Calculated properties

monoclinic InGaZnO4 (IGZO) in P2/m, monoclinic, nearest-neighbor W_In–Zn_Ga pair, Ga and Zn ordered in rows, charge 0, spin 1, on the In site with 6 O at a mean 2.19 Å, about Cs symmetry, nucleus: W with 6 O at 2.02 to 2.14 Å, part of the defect and with the most spin | HSE06 hybrid DFT (remark: transition-metal guests' couplings missed their lab check; sensitive to the k-mesh; much of the isotropic part may be the PAW potential's error; the PAW potential made test molecules' isotropic parts too large; rough, as it's sensitive to the k-mesh; the orbital term is left out, and may be large; the isotropic part lacks core polarization; in a test radical the isotropic part was over 25% off the all-electron value) | principal ¹⁸³W hyperfine coupling constant (smallest in magnitude): -60.4 MHz | intermediate-magnitude principal value of A(¹⁸³W): -105 MHz | largest-magnitude principal value of the ¹⁸³W hyperfine tensor: -115 MHz
structural model 3 of the Si(001)/SiO2 interface, Si dangling bond (backed by three Si, a centre of the Pb family) near the interface, 0.9 Å into the Si from interface 1, total charge 0, reaction: Si-H + H2O → Si-OH + H2 | RPBE (remark: one path at one site in one model; not checked against measurements) | energy of the transition state with respect to a lone neutral passivated site and a free H2O molecule: 1.85 eV | product-state energy referenced to the isolated neutral passivated defect and gaseous H2O: 0.16 eV